DFT results

| formula | case | functional | remark | result |
|---|---|---|---|---|
| Si-terminated bare CoSi2(111) surface (outermost trilayer Si-Co-Si) | surface Co atom (bonded to 7 Si, and to Se of the adsorbate; 0.4 Å below the adsorbate-free surface's top heavy atom) beside intact adsorbed H2Se, coverage 0.91 × 10¹⁴ cm⁻² | RPBE ΔSCF on r²SCAN+rVV10 geometries | its lab check passed, but had no case like this; its calibration, in a metal, may not carry over; at best metastable, as a reacted form is lower | Co 2p3/2 core-level binding energy (CLBE, Fermi-level reference, aligned to one measured peak) 778.41 eV |
| reaction Ru(Me-amd)2(CO)2* → Ru(CH3NC(CH3)NCH2)(Me-amd)(CO)2* + H* on Ru(0001) precovered with 5.0 H per nm² | 1.59 nm² cell, Me-amd: N,N'-dimethylacetamidinate | harmonic transition-state theory on rev-vdW-DF2 | this method missed its lab check on clean surfaces' barriers; the search may have missed a lower arrangement of the layer; may be too fast, as any rise to the separated fragments isn't counted | log10 of the rate constant of the forward reaction in s⁻¹ at 200 °C 7.8; log10 of the rate constant of the forward reaction in s⁻¹ at 300 °C 8.8; log10 of the rate constant of the forward reaction in s⁻¹ at 400 °C 9.6; log10 γ (reaction probability per gas-phase collision with the surface, no blocking by the layer, 300 °C) 0.0 |
| Al2O3 on As-terminated GaAs(001) | O atom (bonded to 2 Al at 1.66 to 1.67 Å with an angle of 167°; 4.7 Å into the amorphous Al2O3 from the interface) in a stack | HSE06 ΔSCF | atoms' shifts narrowly missed their lab check; one small model of the interface | O 1s BE shift (reference: mean peak position inside the amorphous Al2O3 film) -1.08 eV |
| MnP-type NiSi | point defect Cr(Ni) | PBEsol | not checked against measurements | lowest eigenvalue of the elastic dipole tensor (positive for lattice expansion) -0.3 eV; P_2, elastic dipole tensor eigenvalue with P_1 ≤ P_2 ≤ P_3 (positive for expansion) 2.5 eV; maximum eigenvalue of the elastic dipole tensor P_ij (positive = expansive) 5.2 eV |